Simulation summary

According to LDA, ordered GaTe0.25S0.75 in Cm has a calculated widest gap near the Fermi level of 0.861 eV and a calculated gap between filled and empty levels of 0.861 eV. At the PBEsol level, Fe4Pt5Ni4 in I4/m shows a lowest optical phonon at the zone centre (negative if imaginary) of 74.48 cm⁻¹. According to PBEsol, Mn substituting for Ti (next to 1 Rh and 12 Ti) in Ti5Rh in P4/mmm (1 in 20) has a substitution energy of -0.50 eV. At the PBEsol level, Sc10Ga3As3 in P-62m shows a shear modulus (Hill average) of 65.83 GPa, a Young's modulus (Hill average) of 158.1 GPa, an elastic constant C11 of 195.8 GPa, an elastic constant C12 of 55.50 GPa, an elastic constant C13 of 37.85 GPa and an elastic constant C33 of 148.7 GPa. According to SCAN+rVV10, SrRh2 in P6_3/mmc has a density of states within about 0.4 eV of the Fermi level of 0.921 states/eV per atom. According to PBEsol, ordered In0.8Ga0.2P in I-4 has an elastic constant C13 of 54.37 GPa, an elastic constant C33 of 101.5 GPa, an elastic constant C44 of 46.93 GPa, a Poisson's ratio (Hill average) of 0.283, a Vickers hardness (empirical estimate) of 5.361 GPa and a longitudinal speed of sound in a polycrystal of 5.002 km/s. According to HISS, Fe2CrO5 in C2/c (remark: doubtful: the cells may be in different spin or electronic states, so their differences needn't come from the stated change) has a largest spin moment on one atom of 2.488 μB. At the PBEsol+D3 level, an isolated sheet of SrO4Cl2 in Ccce (2 layers) shows a calculated smallest direct gap of 2.154 eV. At the SCAN+rVV10 level, a NaCl-type BaPo(110) slab (7.5 Å film) shows a calculated smallest direct gap of 0.979 eV. According to HSE06, an orthorhombic BeSiN2(010) slab (11.5 Å film) has an electron affinity of 2.36 eV. At the r2SCAN level, face-centered cubic Co shows a lattice constant a of 3.511 Å, a density of 9.043 g/cm³, a mean distance to the nearest neighbour of 2.483 Å and a mean distance from Co to its 12 nearest neighbours of 2.483 Å. Experiment gives Co (Fm-3m) a = 3.544 Å (β, fcc, 298 K) and a density of 8.8 g/cm³ (fcc, 298 K). According to r²SCAN+D3(BJ)-ATM, Zr3Pd4Ge2Si2 in C2/m has a density of states within about 0.4 eV of the Fermi level of 0.329 states/eV per atom.